Computed values

- θ-aluminum(III) oxide, V_O, charge +1, spin 1/2, on the O site with 3 Al at a mean 1.83 Å, about Cs symmetry, nucleus: O with 3 Al at 1.76 to 1.84 Å, 3.42 Å from the atom with the most spin, mean of 2 alike: r²SCAN on HSE06 geometries (remark: this charge is never the stable one; in a test radical the isotropic part was over 25% off the all-electron value) isotropic ¹⁷O hyperfine coupling a -16.9 MHz, axial ¹⁷O hyperfine coupling b (A∥ = a + 2b) -3.15 MHz
- interstitial hydrogen impurity in an asymmetric Σ75 coincidence boundary of fcc copper, (3 -4 0)/(2 -11 10), 52.2°, site no. 78 of 151 in order of increasing energy from a machine-learning potential, 1.04 solutes per nm²: PBEsol + Landauer transport (remark: the same calculation in r2SCAN missed its lab check on pure metals' clean boundaries) specific resistance added to the clean boundary's 0.024 fΩ m², specific resistance 0.219 fΩ m², mean electron reflection probability 20.4 %, Landauer conductance per area 0.9304 ×10¹⁵ S/m²
- Rh2Si (space group Pnma), (001) surface, outer planes as cut: Rh/Si/Rh/Rh at depths of 0.0/0.3/0.9/1.7 Å, axes: 5.5 × 3.9 × 7.4 Å: optB88-vdW//rev-vdW-DF2 (remark: not checked against measurements) surface energy 2.2 J/m2
- tungsten dioxydifluoride (WO2F2) (space group Cmcm): r²SCAN+rVV10//rev-vdW-DF2 (remark: not checked against measurements; has imaginary modes) harmonic enthalpy of formation at 298 K (from solid W and O2 gas at 1 bar and F2 gas at 1 bar) -2.621 eV/atom
- monoclinic hafnium(IV) oxide, Rh_Hf, spin state with total moment 2 μB for defect charge +1 and 1 μB for defect charge 0: HSE06 hybrid DFT (remark: the spin is unsure) mass-weighted displacement ΔQ between the charge states (+1/0) 2.34 amu^½ Å, largest displacement of an atom between the charge states (+1/0) 0.15 Å
- neutral N atom interacting with a neutral Si atom in vacuum, lowest electronic state found, unrestricted calculation: scalar-relativistic r²SCAN net number of unpaired spins (0.4 Å apart) 1, net number of unpaired spins (0.45 Å apart) 1, net number of unpaired spins (0.5 Å apart) 1, net number of unpaired spins (0.6 Å apart) 1, net number of unpaired spins (0.7 Å apart) 1, net number of unpaired spins (0.8 Å apart) 1
- the reaction N2H4* → 2 NH2* on Rh(111) precovered with 1.9 acac per nm², 1.57 nm² cell, acac: acetylacetonate: harmonic transition-state theory on r²SCAN+rVV10//rev-vdW-DF2 (remark: the same calculation in rev-vdW-DF2 missed its lab check on clean surfaces' barriers; the slab's lower magnetic state isn't used) log10 of the forward rate constant in s⁻¹ (200 °C) 5.8, log10 of the forward rate constant in s⁻¹ (300 °C) 7.2, log10 of the forward rate constant in s⁻¹ (400 °C) 8.2, log10 of the backward rate constant in s⁻¹ (300 °C, per site at unit coverages) -1.8
- polar orthorhombic (Pca21) Hf0.5Zr0.5O2 with Mg on 3.12% of the cation sites and compensating vacancies on 1.56% of the O sites, (111) film at -3% biaxial strain, one quasi-random Zr16Hf15MgO63 cell: r²SCAN+rVV10 mean Born effective charge of Mg 2.25 e, mean Born effective charge of Hf 5.21 e, mean Born effective charge of Zr 5.31 e, mean Born effective charge of O -2.62 e
- CH3CH(CH2)CH3 adlayer on the Al/Sc-terminated Al3Sc(111) surface, supercell area of 1.16 nm²: optB88-vdW//rev-vdW-DF2 (remark: not checked against measurements) mean formation energy per adsorbate (0.9 per nm², against CH4(g) and H2(g)) 2.01 eV, mean formation energy per adsorbate (1.7 per nm², against CH4(g) and H2(g)) 1.96 eV, mean formation energy per adsorbate (2.6 per nm², against CH4(g) and H2(g)) 1.94 eV, mean formation energy per adsorbate (3.4 per nm², against CH4(g) and H2(g)) 1.90 eV, mean formation energy per adsorbate (4.3 per nm², against CH4(g) and H2(g)) 2.13 eV, mean formation energy per adsorbate (5.2 per nm², against CH4(g) and H2(g)) 2.39 eV
- bare Si(100), with buckled dimers (p(2×2)), surface Si atom (bonded to 3 Si, and to N of the adsorbate; 0.3 Å below the adsorbate-free surface's top heavy atom) beside intact adsorbed trisilylamine, coverage 0.85 per nm²: r²SCAN ΔSCF on r²SCAN+rVV10 geometries (remark: its lab check passed, but had no case like this; at best metastable, as a reacted form is lower) core-level Si 2p3/2 binding energy (from the vacuum level of the adsorbate-free surface, calibrated to one measured line) 105.11 eV, core-level Si 2p3/2 binding-energy shift (relative to the substrate's own line) 0.86 eV, initial-state part of the Si 2p3/2 shift (relative to the substrate's own line) 0.76 eV, final-state (screening) part of the Si 2p3/2 shift (relative to the substrate's own line) 0.10 eV
- dissociative (e,2e) reaction of gas-phase AlH(NH2) leading to neutral Al(NH2) and the H⁺ ion: PBE0-D3(BJ)//ωB97X-D3(BJ) (remark: not checked against measurements) thermochemical threshold energy at 0 K 15.43 eV
- the aqueous cleavage of the Ge-Ge bond of GeH3-GeH3 (a cluster model of germanium) by water, 3 further explicit waters, in pure water, an alternative to the lowest path found, direct path with no adduct: LC-ωPBE-D3(BJ)/SMD//B3LYP-D4 (remark: this method missed its lab check; ωB97M-V's barriers for Ge and SiGe are far above those from measured etch rates) Gibbs energy barrier at 25 °C (largest rise from the reactants or any minimum reached first) 178.9 kJ/mol